{"compound": "the transition state of the gas-phase protolysis SiF2(CH3)2 + HF → SiF3CH3 + CH4", "system": "singlet path", "method": "ωB97X-D3(BJ)", "length of the Si-C bond being cleaved [angstrom]": 2.08, "MBO(Si–C) for the breaking bond": 0.71, "length of the H-F bond being cleaved [angstrom]": 1.21, "MBO(H–F) for the breaking bond": 0.36, "Si-F distance (forming bond) [angstrom]": 1.93, "Mayer bond order of the forming Si-F bond": 0.56}
{"compound": "second transition state in the aqueous cleavage of the Si-C bond of SiF3-C2H5 (a cluster model of a low-k film, as made or after a plasma) by HF2⁻", "system": "3 further explicit waters, etchant at 1 mol/L, associative path; at this point: Si-F forms and H transfer", "method": "B3LYP-D4/C-PCM", "d(Si–C) for the bond to the leaving group [angstrom]": 1.888, "absolute value of the imaginary frequency [cm^-1]": 219, "Si-F distance (forming bond) [angstrom]": 2.218, "angle between the incoming and leaving groups at the reaction center [degrees]": 178}